Computed values

Pt2Sn5 (R-3m) by optB86b-vdW -> average DOS within approximately ±0.2 eV of the Fermi level 0.387 states/eV per atom
Ca2Ni (Cmcm) by r2SCAN -> average DOS within approximately ±0.2 eV of the Fermi level 0.697 states/eV per atom